Simulation summary

trigonal ordered ReS0.75Se1.25 (space group P3m1, No. 156); r2SCAN+D3(BJ) (remark: doubtful: two programs disagree under rVV10); c: 24.62 angstrom
rhombohedral MgCdPd3Si (space group R3m, No. 160), +1.6% [1-100] uniaxial strain; r2SCAN; c: 11.21 angstrom; mass density: 8.231 g/cm3; average nearest-neighbor distance: 2.563 angstrom; smallest first-neighbour distance of silicon: 2.447 angstrom; longest Si–neighbour distance in the first coordination sphere: 2.457 angstrom; mean lateral strain ε_lat: -0.452 %
tetragonal ordered ZnSe0.8Te0.2 (space group I-4m2, No. 119), biaxially strained by +2% in the (100) plane; HSE06; c: 29.46 angstrom; mass density: 5.133 g/cm3; average nearest-neighbor distance: 2.509 angstrom; smallest first-neighbour distance of tellurium: 2.630 angstrom; longest Te–neighbour distance in the first coordination sphere: 2.646 angstrom; ε_zz (z normal to the (100) plane): -1.315 %
rhombohedral BaNiF6 (space group R-3m, No. 166), +1% [1-100] uniaxial strain; r2SCAN; c: 6.956 angstrom; mass density: 4.756 g/cm3; average nearest-neighbor distance: 1.904 angstrom; smallest first-neighbour distance of fluorine: 1.777 angstrom; longest F–neighbour distance in the first coordination sphere: 1.777 angstrom; mean lateral strain ε_lat: -0.261 %
InN, biaxially strained by -1.5% in the (10-10) plane; r2SCAN; c: 5.642 angstrom; mass density: 6.954 g/cm3; average nearest-neighbor distance: 2.152 angstrom; smallest first-neighbour distance of indium: 2.152 angstrom; longest In–neighbour distance in the first coordination sphere: 2.160 angstrom; ε_zz (z normal to the (10-10) plane): 1.369 % [experiment: unstrained InN (P63mc): a = 3.533, c = 5.692 Å, density 6.88 g/cm³]
MoSi2-type Ti2Pd (space group I4/mmm), -1.5% biaxial strain in the (100) plane; r2SCAN; c: 9.772 angstrom; mass density: 7.139 g/cm3; average nearest-neighbor distance: 2.718 angstrom; smallest first-neighbour distance of palladium: 2.718 angstrom; longest Pd–neighbour distance in the first coordination sphere: 2.718 angstrom; ε_zz (z normal to the (100) plane): 1.435 % [experiment: unstrained Ti2Pd (C11b, I4/mmm): a = 3.09, c = 10.084 Å]
K3NaTe4O10 (space group Pm); r2SCAN (remark: doubtful: two programs disagree under PBEsol); c: 9.126 angstrom; angle between the a and c axes of the conventional cell: 106.2 degrees
trigonal ZrMo2SiC4 (space group P3m1, No. 156), biaxially strained by +0.5% in the (10-10) plane; r2SCAN; c: 10.18 angstrom; mass density: 5.752 g/cm3; average nearest-neighbor distance: 1.985 angstrom; smallest first-neighbour distance of silicon: 1.865 angstrom; longest Si–neighbour distance in the first coordination sphere: 2.046 angstrom; ε_zz (z normal to the (10-10) plane): -0.435 %
tetragonal ordered CdS0.5Te0.5 (space group P-4m2, No. 115), +1.2% [100] uniaxial strain; r2SCAN; c: 6.120 angstrom; mass density: 5.292 g/cm3; average nearest-neighbor distance: 2.647 angstrom; smallest first-neighbour distance of tellurium: 2.804 angstrom; longest Te–neighbour distance in the first coordination sphere: 2.806 angstrom; mean lateral strain ε_lat: -0.438 %
tetragonal Mn3Pt2 (space group P4/mmm, No. 123), +2% [100] uniaxial strain; PBEsol (remark: not the ground state; doubtful); c: 16.96 angstrom; mass density: 13.43 g/cm3; average nearest-neighbor distance: 2.609 angstrom; smallest first-neighbour distance of platinum: 2.647 angstrom; longest Pt–neighbour distance in the first coordination sphere: 2.869 angstrom; mean lateral strain ε_lat: -0.578 %
tetragonal BiOI (space group P4/nmm); r2SCAN+D3(BJ) (remark: doubtful: two programs disagree under rev-vdW-DF2); c: 9.252 angstrom [experiment: a = 3.984, c = 9.128 Å (tetragonal)]
2H-VTe2; r2SCAN+rVV10 (remark: doubtful); c: 13.54 angstrom